CuHgBe2InTe5 (P21) | HSE06 | magnetic moment: 0.00 Bohr magnetons per atom
MoMg₂CaO₆ (R3) | HSE06 | computed energy gap: 3.89 eV
Mo₆Mg₃Rb₂O₁₆ (P6₃/mmc) | r2SCAN | magnetic moment: 0.00 Bohr magnetons per atom
Pd3Sn2Ge (Pnma) | r2SCAN | cell volume per atom: 18.4 Å3/atom